Calculated properties

Compound  Case  Theory  Remark  Result
the reaction CH3C(C)CHC(CH)CH3* + O* → CH3C(CH)CHC(C)CH2* + OH* on Ru(10-15)  -  rev-vdW-DF2  not checked against measurements  reaction energy with each species adsorbed separately 0.05 eV
otherwise clean Si(001)-2×1 under +1.5% in-plane strain  reaction Cl* + H* → HCl(g) (recombinative desorption) at neighbouring atoms of two dimers in one row (Si-Cl and Si-H), A = 2.44 nm² per surface cell  RPBE//r2SCAN+rVV10  not checked against measurements  E_rxn to fully separated products 2.12 eV
elementary step SiF* → F* + Si* on the Si-terminated NbSi2(10-12) slab  -  optB88-vdW//rev-vdW-DF2  not checked against measurements  reaction energy with each species adsorbed separately 0.19 eV
AlCl2(ads) → AlCl(ads) + Cl(ads) on Al-terminated θ-phase CuAl2(001)  -  rev-vdW-DF2  this method puts whole depositions too far uphill  reaction energy with each species adsorbed separately 0.21 eV
surface reaction SiI* + H* → HI* + Si* on the Si-terminated tetragonal WSi2(112) surface  -  r2SCAN+rVV10//rev-vdW-DF2  not checked against measurements  reaction energy with each species adsorbed separately 1.57 eV
+3.0% in-plane-strained GaN(10-10) with no spectator adsorbates  reaction CH3* + H* → CH4(g) (recombinative desorption) at two bonded surface atoms (Ga-CH3 and N-H), A = 1.40 nm² per surface cell  rev-vdW-DF2//r2SCAN+rVV10  not checked against measurements  E_rxn to fully separated products 1.44 eV; reaction energy to the adsorbed products, before desorption 1.25 eV; energy cost of desorbing the gaseous product from the surface 0.18 eV
the reaction Ir(acac)(CO)2* + O* → Ir(acac)(CO)* + CO2* on Ir(211)  acac: acetylacetonate  optB88-vdW//rev-vdW-DF2  this method puts whole depositions too far uphill  reaction energy with each species adsorbed separately 0.72 eV
transfer of one hydrogen atom from adsorbed AlH(N(CH3)3) to the Al/Rh-terminated RhAl(110) surface (leaving adsorbed Al(N(CH3)3))  -  r2SCAN+rVV10//rev-vdW-DF2  this method puts whole depositions too far uphill  reaction energy with each species adsorbed separately -0.21 eV
H-covered Si0.5Ge0.5(100) surface (2×1, 1 H on each dimer atom)  etch step (*Ge)2(*GeH)SiH + H(g) → (*Ge)(*GeH)SiH2 + *Ge• (H• breaking the Si-Ge back bond, from the Si side), at a site with one Si that starts bonded to H at 1.49, Ge at 2.38, Ge at 2.39 and Ge at 2.45 Å, whose 2.39 Å bond breaks, 1.22 nm² cell  r2SCAN+rVV10  not checked against measurements; one random arrangement of the alloy  energy of the product state with respect to the non-interacting reactants -1.20 eV
reaction Al(N(CH3)3)* → Al* + N(CH3)3* on Rh(111) precovered with 11.9 AlF per nm²  in-plane cell area 1.01 nm²  rev-vdW-DF2  this method puts whole depositions too far uphill; the layer rearranges into a higher form than its reference, and a lower one may exist; the search may have missed a lower arrangement of the layer  reaction energy with each species adsorbed separately 0.12 eV
TiN(100) (clean surface)  reaction [Cl]* + Ru(EtCp)2 → EtCp* + [Cl]Ru(EtCp) (Ru(EtCp)2 = bis(ethylcyclopentadienyl)ruthenium) at a full inhibitor layer of trichloro(propyl)silane (bound by Si(nPr)Cl3 → SiC3H7Cl2* + Cl*; 1.7 per nm²), less one molecule per cell,, A = 1.78 nm² per cell  optB88-vdW//r2SCAN+rVV10  not checked against measurements  overall reaction energy, separated reactants to separated products 2.71 eV
SiH3SiH2(a) → SiH3(a) + SiH2(a) at the Si-terminated MoSi2(112) surface, tetragonal polymorph  -  rev-vdW-DF2  not checked against measurements  reaction energy with each species adsorbed separately -0.49 eV
the reaction Ta((CH3)3CN)* → Ta(CH3C(CH2)(CH3)N)* + H* on Al-terminated Al3Ta(110)  -  RPBE//rev-vdW-DF2  this method puts whole depositions too far uphill  reaction energy with each species adsorbed separately 0.74 eV
the reaction CoCl2* → CoCl* + Cl* on Co(0001)  -  optB88-vdW//rev-vdW-DF2  this method puts whole depositions too far uphill  reaction energy with each species adsorbed separately 0.05 eV
hydroxylated ZrO2(-111) in the monoclinic phase, with 4.5 bridging OH/nm²  reaction Ru(tmm)(CO)3 → Ru(tmm)(CO)2* + CO (Ru(tmm)(CO)3 = tricarbonyl(trimethylenemethane)ruthenium) at a full inhibitor layer of butanethiol (bound by BuSH + OH* → C4H9S* + H2O; 3.0 per nm²), A = 1.33 nm² per cell  r2SCAN+rVV10  not checked against measurements  reaction energy to the adsorbed products, relative to the separated reactants 1.02 eV
decomposition of adsorbed SiCl2N(C(CH3)(NCH3))(CH3) to adsorbed N,N'-dimethylacetamidinate and adsorbed SiCl2 over the Ru/Si-terminated (110) surface of RuSi in the CsCl structure  Me-amd: N,N'-dimethylacetamidinate  optB88-vdW//rev-vdW-DF2  not checked against measurements  reaction energy with each species adsorbed separately 0.34 eV